Simulation summary

At the HSE06 level, C4V3Zr (Pm-3m, cubic) (at the lattice parameters of TaV3C4) shows an electronic density of states near the Fermi level (within about 0.2 eV) of 0.387 states/eV per atom.
At the HSE06 level, GaNbSc (P4/nmm, tetragonal) shows an electronic density of states near the Fermi level (within about 0.2 eV) of 0.307 states/eV per atom.
According to PBEsol+SOC, Mn3N (P-6m2) has an electronic density of states near the Fermi level (within about 0.2 eV) of 0.671 states/eV per atom.
According to r²SCAN, Li2Zn3 (P-3m1, trigonal) has an electronic density of states near the Fermi level (within about 0.2 eV) of 0.365 states/eV per atom.
According to AM05+SOC, PtNi5 (P-6m2) has an electronic density of states near the Fermi level (within about 0.2 eV) of 2.011 states/eV per atom, a maximum site-projected spin moment of 0.694 Bohr magnetons and a magnitude of the largest atomic orbital magnetic moment of 0.061 Bohr magnetons.
At the vdW-DF2 level, platinum ditelluride (P-3m1, trigonal) shows an electronic density of states near the Fermi level (within about 0.2 eV) of 0.442 states/eV per atom.
According to LDA, YNi3Cu2 (P6/mmm) (+0.75% biaxial strain in the (0001) plane) has an electronic density of states near the Fermi level (within about 0.2 eV) of 0.690 states/eV per atom.
According to r²SCAN, LaPb3Rh (I4mm, tetragonal) has an electronic density of states near the Fermi level (within about 0.2 eV) of 0.360 states/eV per atom.